InGaBi$_{2}$S$_{2}$ [Cm]
functional: r²SCAN+D3(BJ)
minimum distance from Ga to its nearest neighbors: 2.365 Å
longest Ga bond length in the first coordination shell: 2.694 Å